When a neutral Zn-on-Cd antisite defect in ordered Cd0.5Zn0.5Te in P3m1 (36-atom supercell, referenced to the pure elements) is calculated with r2SCAN+rVV10+SOC (remark: doubtful: it includes the strain energy of another functional's geometry), the E_f is 0.01 eV.
When a neutral Ge vacancy defect in Sr2GeTe4 in Ama2 (28-atom supercell, referenced to the pure elements) is calculated with DFT-HSE06, the E_f is 2.12 eV.
We ran DFT-HSE06 on scheelite-type scandium orthovanadate (101) (4.4 Å thick film) and found that its surface energy is 0.37 J/m^2.
We ran DFT-HSE06 on the (001) surface of KICl2 in C2/c (13.0 Å film) and found that its surface energy is 0.06 J/m^2.